DFT (r2SCAN) predicts that the (310) facet of W₂Al (space group P4₂/mnm) has a surface energy of 2.83 J/m².